When the gas-phase dissociative ionization e⁻ + ZnEt2(NHMe2) → ZnEt2 + HNMe2⁺ + 2 e⁻ is calculated with PBE0-D3(BJ)//ωB97X-D3(BJ) (remark: not checked against measurements), the thermochemical threshold at 0 K is 8.47 eV. We ran PBE0-D3(BJ)//ωB97X-D3(BJ) on the gas-phase dissociative ionization e⁻ + Ru(C2Me2)(CO)3 → Ru(CO)3 + MeC≡CMe⁺ + 2 e⁻ (C2Me2: 2-butyne) (remark: not checked against measurements) and found that its thermochemical threshold at 0 K is 11.12 eV. When the gas-phase ion-pair formation e⁻ + GaCl(NEtMe) → GaCl⁻ + NEtMe⁺ (rearranged) + e⁻ is calculated with B2GP-PLYP-D3(BJ)//ωB97X-D3(BJ) (remark: not checked against measurements), the thermochemical threshold at 0 K is 5.91 eV. We ran CCSD(T)//ωB97X-D3(BJ) on the gas-phase electron-impact dissociative ionization e + YOBr → YBr⁺ + O + 2e (remark: not checked against measurements) and found that its thermochemical threshold at 0 K is 13.22 eV. We ran PBE0-D3(BJ)//ωB97X-D3(BJ) on the formation of the CO⁺/Cr(CO)3⁻ ion pair in electron collisions with free Cr(CO)4 molecules (remark: not checked against measurements; the double hybrid and the other functionals disagree; a ground state's spin is unsure) and found that its thermochemical threshold at 0 K is 14.08 eV. When the gas-phase ion-pair formation e⁻ + ZnH(NEtMe) → ZnH⁻ + NEtMe⁺ (rearranged) + e⁻ is calculated with r2SCAN-D4//ωB97X-D3(BJ) (remark: not checked against measurements), the thermochemical threshold at 0 K is 7.43 eV. We ran r2SCAN-D4//ωB97X-D3(BJ) on the gas-phase dissociative electron attachment e⁻ + Rh(EtCp)(cod) → Rh(EtCp)⁻ + cod (cod: 1,5-cyclooctadiene) (remark: not checked against measurements) and found that its thermochemical threshold at 0 K is 3.18 eV. We ran PBE0-D3(BJ)//ωB97X-D3(BJ) on the gas-phase dissociative electron attachment e⁻ + SiF(NHMe) → SiF⁻ + NHMe (remark: not checked against measurements) and found that its thermochemical threshold at 0 K is 3.31 eV. When the gas-phase ion-pair formation e⁻ + GeMe(SiH3) → Ge(SiH3)⁺ + CH3⁻ + e⁻ is calculated with B2GP-PLYP-D3(BJ)//ωB97X-D3(BJ) (remark: not checked against measurements), the thermochemical threshold at 0 K is 10.14 eV. We ran r2SCAN-D4//ωB97X-D3(BJ) on the gas-phase dissociative ionization e⁻ + CuS → Cu + S⁺ + 2 e⁻ (remark: not checked against measurements) and found that its thermochemical threshold at 0 K is 13.55 eV. When the dissociative attachment process e + MoF4Cl → F + MoF3Cl⁻ in the gas phase is calculated with r2SCAN-D4//ωB97X-D3(BJ) (remark: not checked against measurements), the thermochemical threshold at 0 K is 1.94 eV. We ran r2SCAN-D4//ωB97X-D3(BJ) on the gas-phase dissociative ionization e⁻ + FeCp(CO) → FeCp + CO⁺ + 2 e⁻ (remark: not checked against measurements; a ground state's spin is unsure) and found that its thermochemical threshold at 0 K is 16.13 eV. We ran ωB97M-V//ωB97X-D3(BJ) on the gas-phase dissociative electron attachment e⁻ + MoO(NMe2) → Mo(NMe2)⁻ + O (remark: not checked against measurements) and found that its thermochemical threshold at 0 K is 5.89 eV. We ran B2GP-PLYP-D3(BJ)//ωB97X-D3(BJ) on the gas-phase ion-pair dissociation e⁻ + MgI(OH) → Mg(OH)⁺ + I⁻ + e⁻ (remark: not checked against measurements) and found that its thermochemical threshold at 0 K is 7.97 eV. When the gas-phase dissociative electron attachment e⁻ + CuCp(CNMe) → Cu(CNMe) + Cp⁻ (CNMe: methyl isocyanide) is calculated with B2GP-PLYP-D3(BJ)//ωB97X-D3(BJ) (remark: not checked against measurements), the thermochemical threshold at 0 K is 2.11 eV. We ran ωB97M-V//ωB97X-D3(BJ) on the GeBrI + Br⁻ channel of DEA to gaseous GeBr2I (remark: not checked against measurements) and found that its thermochemical threshold at 0 K is -1.75 eV. When the gas-phase dissociative electron attachment e⁻ + MoCp(CO)2 → MoCp(CO)⁻ + CO is calculated with B2GP-PLYP-D3(BJ)//ωB97X-D3(BJ) (remark: not checked against measurements; a ground state's spin is unsure), the thermochemical threshold at 0 K is 1.57 eV. We ran ωB97M-V//ωB97X-D3(BJ) on the electron-induced loss of a singly charged chlorine cation from gas-phase SiF3Cl leaving neutral SiF3 and 2 free electrons (remark: not checked against measurements) and found that its thermochemical threshold at 0 K is 18.09 eV. We ran PBE0-D3(BJ)//ωB97X-D3(BJ) on the gas-phase dissociative electron attachment e⁻ + Rh(CO)2(NO) → Rh(CO)2⁻ + NO (remark: not checked against measurements) and found that its thermochemical threshold at 0 K is -0.14 eV. We ran PBE0-D3(BJ)//ωB97X-D3(BJ) on the gas-phase ion-pair dissociation e⁻ + BHCl2 → BCl2⁺ + H⁻ + e⁻ (remark: not checked against measurements) and found that its thermochemical threshold at 0 K is 11.13 eV. We ran PBE0-D3(BJ)//ωB97X-D3(BJ) on the gas-phase dissociative ionization e⁻ + SiH2F(NsBu2) → SiH2(NsBu2)⁺ + F + 2 e⁻ (remark: not checked against measurements) and found that its thermochemical threshold at 0 K is 12.39 eV. When the gas-phase dissociative electron attachment e⁻ + ZnMe(OEt) → Zn(OEt)⁻ + CH3 is calculated with ωB97M-V//ωB97X-D3(BJ) (remark: not checked against measurements), the thermochemical threshold at 0 K is 1.54 eV. When the gas-phase dissociative ionization e⁻ + Mo(CO)3(CNMe) → Mo(CO)2(CNMe) + CO⁺ + 2 e⁻ (CNMe: methyl isocyanide) is calculated with ωB97M-V//ωB97X-D3(BJ) (remark: not checked against measurements), the thermochemical threshold at 0 K is 15.94 eV. We ran ωB97M-V//ωB97X-D3(BJ) on the dissociative attachment process e + BCl2I → I + BCl2⁻ in the gas phase (remark: not checked against measurements) and found that its thermochemical threshold at 0 K is 1.98 eV.